## clean (0001)-oriented α-Al$_{2}$O$_{3}$ surface, surface O atom (bonded to 3 Al, and to Ti of the adsorbate; 0.1 Å below the adsorbate-free surface's top heavy atom; O-Al 1.82 to 2.07 Å, O-adsorbate Ti 1.96 Å; one of 2 alike) beside intact adsorbed TiCl4, areal coverage of 0.73 per square nanometer
PBEsol ΔSCF on r²SCAN+rVV10 geometries results
remark: its lab check passed, but had no case like this; partly dissociated, with a bond stretched by over 18%
O 1s XPS binding energy referred to the vacuum level of the surface before adsorption and calibrated to a single measured peak: 536.46 eV
O 1s core-level shift with respect to the substrate line: 1.00 eV

## (101) face of alpha-cristobalite SiO$_{2}$ carrying 4.9 hydroxyls per square nanometre as single silanols, surface O atom (bonded to H and Si, and to La of the adsorbate; 0.1 Å above the adsorbate-free surface's top heavy atom) beside the adsorbed product of the step La-O-H* + HfCl4 → La-O-HfCl3* + HCl (earlier: LaCp3 binds at O-H and loses Cp as CpH, then H2O replaces the grafted group's Cp with OH, releasing CpH (twice)), areal coverage of 0.61 per square nanometer
HSE06 ΔSCF on r²SCAN+rVV10 geometries results
remark: its lab check passed, but had no case like this; the product may have lower forms
O 1s XPS binding energy referred to the vacuum level of the surface before adsorption and calibrated to a single measured peak: 539.13 eV
O 1s core-level shift with respect to the substrate line: 1.18 eV

## β-Si3N4(0001) with 6.0 NH2 and 6.0 NH per nm², O atom (in a molecule with no bond to the surface; bonded to C; accepting an H bond from N) of intact adsorbed HCOOH, coverage 0.67 per nm²
r²SCAN ΔSCF on r²SCAN+rVV10 geometries results
remark: its lab check passed, but had no case like this
O 1s XPS binding energy referred to the vacuum level of the surface before adsorption and calibrated to a single measured peak: 536.29 eV

## non-crystalline InGaZnO$_{4}$ carrying 6.9 OH per nm² of surface, surface O atom (bonded to Mo of the adsorbate; 1.9 Å above the adsorbate-free surface's top heavy atom) beside reacted MoF6 (turned into F6MoO (with O from the slab, on In and Zn)), areal coverage of 0.86 per square nanometer
HSE06 ΔSCF on r²SCAN+rVV10 geometries results
remark: its lab check passed, but had no case like this; one small patch, and a learned potential made the glass; the surface is metastable, as it has a lower form; other products may be lower; less sure, as electrons probably drifted into a level that the hole pulls down
O 1s XPS binding energy referred to the vacuum level of the surface before adsorption and calibrated to a single measured peak: 537.16 eV
O 1s core-level shift with respect to the substrate line: 2.63 eV

## hydroxylated monoclinic HfO2(-111), with 2.3 terminal OH and 2.3 bridging OH per nm², surface O atom (bonded to H, O and Hf; donating an H bond to F; 0.2 Å below the adsorbate-free surface's top heavy atom) beside reacted XeF2 (split into Xe (on Hf) and 2 × F (on Hf)), coverage 0.76 per nm²
r²SCAN ΔSCF on r²SCAN+rVV10 geometries results
remark: its lab check passed, but had no case like this; other products may be lower; less sure, as electrons probably drifted into a level that the hole pulls down
O 1s XPS binding energy referred to the vacuum level of the surface before adsorption and calibrated to a single measured peak: 538.93 eV
O 1s core-level shift with respect to the substrate line: 3.72 eV
final-state contribution to the O 1s core-level shift relative to the substrate peak: 0.48 eV

## pristine copper (111) substrate, O atom (in OH; bonded to H, and to 2 Cu of the surface) of reacted H2O2 (split into 2 × OH (on Cu)), areal coverage of 1.14 per square nanometer
PBEsol ΔSCF on r²SCAN+rVV10 geometries results
remark: other products may be lower
O 1s core-electron binding energy (CEBE) from E$_{F}$ on a scale anchored to one measured line: 530.66 eV

## hydroxylated (-111) surface of monoclinic ZrO$_{2}$ (2.3 terminal OH/nm², 2.3 bridging OH/nm², 2.3 H$_{2}$O/nm²), surface O atom (bonded to H and 2 Zr; donating an H bond to O; 1.0 Å below the surface's top heavy atom; one of 3 alike)
HSE06 ΔSCF on r²SCAN+rVV10 geometries results
remark: its lab check passed, but had no case like this
binding energy E$_{b}$ of the oxygen 1s level with respect to the vacuum level on a scale anchored to one measured peak: 536.12 eV
O 1s core-level shift with respect to the substrate line: 1.62 eV

## O(2×2)/Ru(0001) surface with hcp-site O at 1/4 ML coverage, surface O atom (bonded to 3 Ru, and to Al of the adsorbate; 0.2 Å above the adsorbate-free surface's top heavy atom) beside reacted AlMe3 (split into C2H6Al (on O and Ru) and CH3 (on Ru)), areal coverage of 0.99 per square nanometer
r²SCAN ΔSCF on r²SCAN+rVV10 geometries results
remark: its lab check passed, but had no case like this; other products may be lower
O 1s core-electron binding energy (CEBE) from E$_{F}$ on a scale anchored to one measured line: 530.61 eV

## dimerized Si(100) (2×1) with a monolayer of Cl, one on each dimer atom, O atom (bonded to 2 Si of the surface) of reacted N2O (split into N2 (with no bond to the surface) and O (on Si)), areal coverage of 0.85 per square nanometer
PBEsol ΔSCF on r²SCAN+rVV10 geometries results
remark: other products may be lower
O 1s XPS binding energy referred to the vacuum level of the surface before adsorption and calibrated to a single measured peak: 537.03 eV

## pristine CoSi$_{2}$(111) terminated by a complete Si–Co–Si triple layer, O atom (bonded to 2 Si of the surface) of reacted O3 (split into 2 × O (on Si) and O (on Co and Si)), areal coverage of 0.91 per square nanometer
r²SCAN ΔSCF on r²SCAN+rVV10 geometries results
remark: its lab check passed, but had no case like this; other products may be lower
O 1s core-electron binding energy (CEBE) from E$_{F}$ on a scale anchored to one measured line: 530.95 eV

## (10-10) surface of AlN with one OH group bound to each outermost aluminum atom and one hydrogen atom to each outermost nitrogen atom, surface O atom (bonded to H and Al; accepting an H bond from N; level with the surface's top heavy atom; one of 6 alike)
HSE06 ΔSCF on r²SCAN+rVV10 geometries results
remark: its lab check passed, but had no case like this; the surface is metastable, as it has a lower form
binding energy E$_{b}$ of the oxygen 1s level with respect to the vacuum level on a scale anchored to one measured peak: 536.41 eV

## bare SnO$_{2}$ rutile (110) surface, O atom (in ClMoO2; bonded to Mo, and to Sn of the surface) of the adsorbed product of the step MoO2Cl2 → MoO2Cl* + Cl*, areal coverage of 0.78 per square nanometer
PBEsol ΔSCF on r²SCAN+rVV10 geometries results
remark: its lab check passed, but had no case like this; the product may have lower forms; less sure, as electrons probably drifted into a level that the hole pulls down
O 1s XPS binding energy referred to the vacuum level of the surface before adsorption and calibrated to a single measured peak: 537.09 eV
O 1s core-level shift with respect to the substrate line: 0.26 eV